Calculated properties

r2SCAN meta-GGA run on amorphous InGaZnO4 of low density (5.53 g/cm³), O atom (bonded to 1 In, 1 Ga and 2 Zn; to 2 In, 1 Ga and 1 Zn without the defect; 3.43 Å from the defect) at an O vacancy (charge +2; the missing O was bonded to 1 In, 1 Ga and 1 Zn; nearest metals Ga at 2.0 Å, Zn at 2.1 Å, In at 2.3 Å, Ga at 2.6 Å and Ga at 3.3 Å) (remark: such values missed their lab check; a learned potential made the glass; includes a lasting rearrangement of the glass; the sign means little, as η is near 1) finished: NQCC C_Q for ¹⁷O = 2.65 MHz, EFG asymmetry parameter η = 0.93